FeRh$_2$V (space group No. 139) by r2SCAN meta-GGA → reflectance (λ = 450 nm) 67 %, reflectance (λ = 550 nm) 65 %, reflectance (λ = 633 nm) 65 %, reflectance (λ = 650 nm) 65 %
CuIrNbRh (space group No. 216) by r2SCAN meta-GGA → reflectance (λ = 450 nm) 61 %, reflectance (λ = 550 nm) 53 %, reflectance (λ = 633 nm) 55 %, reflectance (λ = 650 nm) 55 %